DFT results

Crystal & Symmetry & Case & Method & Remark & Result & expt. \\
\hline
tetragonal molybdenum dioxide (100) surface & - & 4.6-Å-thick slab & PBEsol & - & vacuum work function 4.42 eV & MoO2 (P21/c): work function 5.9 eV (photoemission spectroscopy) \\
Sn4Ge3C & #215 & - & SevenNet-l3i5 (machine-learned potential) & - & formation energy from the elements 0.33 eV atom⁻¹ & - \\
SnSSe & #12 & atomically thin sheet, 1 layer thick & LDA+SOC & - & electron affinity 5.62 eV & - \\
YScGaN3 & #156 & Sn dopant on a Ga site, site fraction 1/4 & LDA & doubtful: it includes the strain energy of another functional's geometry & energy of substitution 0.97 eV & - \\
NiClBr & #160 & - & PBE+D2 & - & net magnetization 0.67 Bohr magnetons per atom & - \\
Zr2N2ClBr & #160 & - & PBE+D3(BJ) & - & a 3.619 Å; c lattice constant 28.36 Å; volumetric mass density 5.047 g/cm^3; mean distance to the closest neighbouring atom 2.362 Å; average interlayer spacing 9.453 Å & - \\
KMnFeAs2 & Cmme & - & PBEsol & - & net magnetization 0.54 Bohr magnetons per atom & - \\
RhCd2 & #123 & Pd dopant on a Rh site, 12.5% Pd doping, -0.8% biaxial strain in the (001) plane & PBEsol & - & DOS within ~0.4 eV of EF 0.351 states/eV per atom & - \\
LaLuAl2O6 & #44 & - & PBEsol & - & formation energy from the elements -3.40 eV atom⁻¹ & - \\
Sc2GaAlO6 & #8 & - & r²SCAN & - & a 11.79 Å; b 3.055 Å; c lattice constant 6.364 Å & - \\
ordered In0.5Ga0.5Sb & #156 & - & LDA & - & bulk modulus K 50 GPa & - \\
TaMoSe4 & #187 & - & optB88-vdW & - & DOS within ~0.4 eV of EF 0.366 states/eV per atom & - \\